Computed values

crystal & case & functional & remark & result \\
\hline
transition state of the gas-phase reaction MoH2Cp2 + Si(NH2)4 → MoH2(NH2)Cp + Si(NH2)3(cyclo[CHCHCHCHCH]) & singlet path; second reactant: a molecular model of an amino group; surface modeled: silicon nitride & ωB97X-D3(BJ) & another of the model's groups binds in the highest saddle, which may lie too low & r_Mo–C (breaking bond) 2.71 Å; MBO(Mo–C) for the breaking bond 0.20; r_Si–N (breaking bond) 1.91 Å; MBO(Si–N) for the breaking bond 0.82; incipient Mo–N bond distance 2.20 Å; Mo–N Mayer bond order (forming bond) 0.52 \\
ligand-exchange pathway from MoOF$_4$ + Al(C$_2$H$_5$)$_3$ to MoO(C$_2$H$_5$)F$_3$ + Al(C$_2$H$_5$)$_2$F in the gas phase & - & ωB97X-D3(BJ) & - & length of the newly formed Mo–C bond in the first product 2.11 Å; Mayer bond order of the new Mo-C bond in the first product 1.04; q_Mo (Hirshfeld, product 1) 1.02 e; distance between the newly bonded Al and F atoms in the second product 1.67 Å; BO_Mayer(Al–F) of the new bond in product 2 1.06; Hirshfeld (stockholder) charge on the second product's Al atom 0.63 e \\